compound	case	functional	remark	soft phonon frequency for polarization along a [cm-1]	soft-mode frequency along the b axis [cm-1]	soft phonon frequency for polarization along c [cm-1]	soft-mode dielectric strength normalised to the sum over all polar phonons (E ∥ a)	b-axis soft-mode contribution normalized to the b-axis ionic dielectric constant	soft-mode fraction of the ionic dielectric tensor component ε_ion,cc
perovskite BaZrO3 with 1 Zn and 2 Ta both substituting for Zr per 8 formula units	stress-free P4/m structure, most stable ordering found, pseudocubic frame with a ≤ b ≤ c	PBEsol	the same calculation in r2SCAN+rVV10 missed its lab check	108	70	70	0.31	0.22	0.22
perovskite CaTiO3 with 2 Er for Ti and 1 O vacancy in 8 formula units	lowest arrangement found, stress-free, space group P1, pseudocubic axes a ≤ b ≤ c	r2SCAN+rVV10	this method missed its lab check; the cell is polar, so this may be a frozen ferroelectric's response	84	100	216	0.08	0.06	0.06
Ruddlesden-Popper-type Ca4Zr3O10	(001) film at +2% biaxial strain, space group Pc, the ideal Ruddlesden-Popper cell's axes a ≤ b	LDA	the same calculation in r2SCAN+rVV10 missed its lab check; the Ruddlesden-Popper cell can't hold tilts that may lower it; r2SCAN+rVV10 missed a lab check of how strain shifts anatase's soft mode	181	181	73	0.09	0.09	0.17
perovskite SrHfO3 with 1 La and 1 Na both substituting for Sr per 8 formula units	lowest-energy ordering sampled, stress-free Pm structure, pseudocubic axes labeled so that a ≤ b ≤ c	LDA	the same calculation in r2SCAN+rVV10 missed its lab check	133	200	80	0.15	0.11	0.14
perovskite BaTiO3 with 2 Nd for Ba and 1 Ba vacancy in 8 formula units	lowest arrangement found, stress-free, space group P4mm, pseudocubic axes a ≤ b ≤ c	PBEsol	the same calculation in r2SCAN+rVV10 missed its lab check; the cell is polar, so this may be a frozen ferroelectric's response	61	61	85	0.54	0.54	0.13
(In + V)-doped rutile TiO2 (16-f.u. cell, Ti sites substituted with 1 In and 1 V)	most stable configuration found, cell and ions fully relaxed, Cm symmetry, ideal rutile axes (a ≤ b)	r2SCAN+rVV10	this method missed its lab check; the cell is polar, so this may be a frozen ferroelectric's response; undoped rutile TiO2 comes out much too soft	73	73	74	0.14	0.14	0.28
8-formula-unit BaTiO3 perovskite supercell with 1 C substituted for Ti	stress-free R3m crystal, a ≤ b ≤ c along the pseudocubic cell edges	PBEsol	the same calculation in r2SCAN+rVV10 missed its lab check; functionals give different forms of the perovskite cell; the cell is polar, so this may be a frozen ferroelectric's response	160	160	160	0.24	0.24	0.24
Ga-doped rock-salt MgO (2 Ga replacing Mg, 1 Mg vacancy, 16 formula units)	stress-free I4/mmm structure, most stable ordering found, pseudocubic frame with a ≤ b ≤ c	LDA	the same calculation in r2SCAN+rVV10 missed its lab check	366	366	163	0.14	0.14	0.33
(Bi, Sc) co-substituted perovskite CaTiO3 (4 Bi on Ca sites and 4 Sc on Ti sites per 8 formula units)	single SQS, fully relaxed, space group Cc, pseudocubic a ≤ b ≤ c	PBEsol	the same calculation in r2SCAN+rVV10 missed its lab check; the perovskite cell's tilts and polarity may come from its cation order; the cell is polar, so this may be a frozen ferroelectric's response	165	165	50	0.09	0.09	0.20
a (001) superlattice of rock-salt MgO and ZnO	2 and 1 cation planes in turn, stress-free, space group I4/mmm, pseudocubic axes a ≤ b	PBEsol	the same calculation in r2SCAN+rVV10 missed its lab check	161	161	247	0.11	0.11	0.38
cell of 16 CaO formula units in the NaCl structure with 2 Ba substituting for Ca	one quasi-random cell, stress-free, space group Fmmm, pseudocubic axes a ≤ b ≤ c	LDA	the same calculation in r2SCAN+rVV10 missed its lab check	91	91	109	0.18	0.18	0.43
vacancy-containing BaZrO3 perovskite (1 Zr-site and 2 O-site vacancies in 8 formula units)	lowest-energy ordering sampled, stress-free Pm structure, pseudocubic axes labeled so that a ≤ b ≤ c	LDA	the same calculation in r2SCAN+rVV10 missed its lab check; the cell is polar, so this may be a frozen ferroelectric's response	53	47	199	0.40	0.33	0.40
anatase-type TiO2–SnO2 superlattice with (001) stacking	5/1 cation monolayers per period, unstressed, I-4m2 phase, axes as in the undistorted anatase cell, a ≤ b	r2SCAN+rVV10	this method missed its lab check	114	114	363	0.11	0.11	0.49
perovskite CaTiO3 with 1 Ga and 1 Ta both substituting for Ti per 8 formula units	minimum-energy configuration among those sampled, fully optimized, P1 symmetry, a ≤ b ≤ c in pseudocubic notation	LDA	the same calculation in r2SCAN+rVV10 missed its lab check; the cell is polar, so this may be a frozen ferroelectric's response	58	84	58	0.49	0.41	0.28
perovskite SrZrO3 with 1 Sc substituting for Zr and 1 H interstitial per 8 formula units	minimum-energy configuration among those sampled, fully optimized, P1 symmetry, a ≤ b ≤ c in pseudocubic notation	PBEsol	the same calculation in r2SCAN+rVV10 missed its lab check; the cell is polar, so this may be a frozen ferroelectric's response	215	194	117	0.10	0.19	0.17
superlattice of alternating (111) layers of perovskite BaTiO3 and BaSnO3	1 and 1 cation planes in turn, stress-free, space group Fm-3m, pseudocubic axes a ≤ b ≤ c	LDA	the same calculation in r2SCAN+rVV10 missed its lab check	148	148	148	0.23	0.23	0.23